Calculated properties

formula  space group  method  result
monoclinic ThIBr3  C2/m  DFT-HSE06  calculated monolayer bandgap E_g 4.06 eV
rhombohedral ZrTeS  R3m  DFT-HSE06  calculated monolayer bandgap E_g 0.45 eV
monoclinic SbAs  C2/m  DFT-HSE06  calculated monolayer bandgap E_g 0.92 eV
orthorhombic Y2MoTe3O12  Pnma  DFT-HSE06  calculated monolayer bandgap E_g 4.58 eV
orthorhombic AlSbSe3  Cmc21  DFT-HSE06  calculated monolayer bandgap E_g 2.26 eV
monoclinic Ca(NH3)(H5BN)2  P21/c  DFT-HSE06  calculated monolayer bandgap E_g 5.28 eV
rhombohedral ordered Sn0.75Ge0.25Br2  R-3m  DFT-HSE06  calculated monolayer bandgap E_g 2.90 eV
ZrMo2O8  P-31c  DFT-HSE06  calculated monolayer bandgap E_g 4.96 eV
monoclinic RhAt3  C2/m  r2SCAN+rVV10  calculated monolayer bandgap E_g 1.25 eV; calculated monolayer direct band gap 1.27 eV; calculated single-layer band gap including spin-orbit interaction 0.18 eV
monoclinic CrIrBr6  C2  DFT-HSE06  calculated monolayer bandgap E_g 2.67 eV
Ag2PtBr8  C2/m  DFT-HSE06  calculated monolayer bandgap E_g 1.94 eV
orthorhombic Sc2SeSBr2  Pmm2  r2SCAN+rVV10  calculated monolayer bandgap E_g 2.07 eV; calculated monolayer direct band gap 2.16 eV